Calculated properties

With DD-r2SCAN, we obtain for an As antisite on the Ga site complexed with C substituting for As (As_Ga–C_As) in As1 Ga1 (lowest-energy configuration for each charge state) a (0/+) CTL above the VBM of 0.65 eV, a shift per unit pressure of the (+1/0) defect level measured from the valence band edge, E_T − E_V of 22 meV/GPa and a ∂(E_CBM − ε(+1/0))/∂P of 92 meV/GPa.
With r2SCAN ΔSCF on r2SCAN+rVV10 geometries, we obtain for a C atom (in C4H12NO3Si; bonded to 3 H and O) of the adsorbed product of the step O-SiMe2(NMe2)* + O3 → O-SiMe(NMe2)(OOOMe)* (earlier: SiMe2(NMe2)2 binds at O-H and loses NMe2 as HNMe2) on α-cristobalite SiO2(101) surface with 4.9 single silanol groups per nm² (adsorbed at an areal density of 0.61/nm²) (remark: not checked against measurements; the product may have lower forms) a carbon 1s core-level shift (CLS) vs. the C atom with 3 H and one Si as nearest neighbours in the free SiMe2(NMe2)2 molecule of 2.01 eV, an initial-state term of the carbon 1s core-level shift (CLS), taking carbon bonded to 3 H and Si in an isolated (CH₃)₂Si[N(CH₃)₂]₂ molecule as zero of 2.32 eV and a C 1s final-state shift referenced to C bonded to 3 H and Si in the free Me2Si(NMe2)2 molecule of -0.31 eV.
With HSE06, we obtain for C substituting for O complexed with Nb substituting for Hf (C_O–Nb_Hf) in monoclinic HfO2 (charge -2, spin 1/2, on the O site with 4 Hf at a mean 2.20 Å, about C1 symmetry, nucleus: O with 2 Hf at 2.03 to 2.09 Å and 1 Nb at 2.10 Å, 2.1 Å from the atom with the most spin) a ¹⁷O principal hyperfine coupling constant (smallest in magnitude) of -2.50 MHz, a ¹⁷O HFC principal value A_ii (second largest in magnitude) of 6.51 MHz, a largest-magnitude principal value of the ¹⁷O hyperfine tensor of 7.04 MHz and a core spin-polarisation contribution to A_iso(¹⁷O) of 1.22 MHz.
Calculations on the reaction Pt(CH3)2(cod)* + O* → Pt(CH2)(CH3)(cod)* + OH* on Pt(111) (cod: 1,5-cyclooctadiene) with r2SCAN+rVV10//rev-vdW-DF2 (remark: this method puts whole depositions too far uphill; an adsorbate's ring lies on the surface, and has nearly left its metal) yield a reaction energy at infinite separation of the adsorbed species of -0.21 eV.